{"compound": "NiV2O4", "space_group": "Imma", "method": "r²SCAN", "mass density [g/cm3]": 5.12, "cohesive energy E_c [eV/atom]": 5.81}
{"compound": "CaCd2ZnO4", "space_group": "R-3m", "method": "r²SCAN", "net magnetization [μB per atom]": 0.00}
{"compound": "DyHf15C16", "space_group": "Im-3m", "system": "dilute Dy solute", "method": "r²SCAN", "dopant solution energy [eV]": -0.10, "dopant solution enthalpy ΔH_sol at the solid solubility limit [eV]": 0.87, "dopant relaxation volume [Å3]": 5.9, "dopant–vacancy binding energy [eV]": 0.42}
{"compound": "TiGeSi", "space_group": "Fdd2", "method": "r²SCAN", "K_0 [GPa]": 135}
{"compound": "ScPt5Si", "space_group": "P4/mmm", "system": "(111) face", "method": "r²SCAN", "surface energy σ [J/m2]": 2.07}
{"compound": "Ba6Mg19In4", "space_group": "F-43m", "system": "H_{i}", "method": "BEEF-vdW", "single-atom hydrogen binding energy in the host [eV]": 0.81, "effective volume of one added hydrogen atom [Å3]": -12.2, "Δμ_tot of the cell upon incorporation of a single H atom [μ_B]": 0.00}
{"compound": "Ga2Al4O9", "space_group": "P3c1", "method": "r²SCAN", "mass density [g/cm3]": 4.89, "E_hull (compound itself excluded from the hull) [meV atom⁻¹]": 13, "cohesive energy E_c [eV/atom]": 5.93}
{"compound": "Ni8GeSi7", "space_group": "P-1", "system": "(11-2) face, NSP calculation", "method": "r²SCAN", "surface energy σ [J/m2]": 1.83}
{"compound": "AgGePH3I3", "space_group": "Cc", "method": "HSE", "net magnetization [μB per atom]": 0.00}
{"compound": "Nb4Fe5Ni2Si", "space_group": "C2/m", "method": "r²SCAN", "formation energy per atom [eV/atom]": -0.21}
{"compound": "NiPt2Sn3", "space_group": "P63/mmc", "method": "r²SCAN", "volume per atom [Å^3/atom]": 19.2}
{"compound": "GeAs", "space_group": "C2/m", "system": "(201) surface", "method": "r²SCAN", "surface energy σ [J/m2]": 0.03}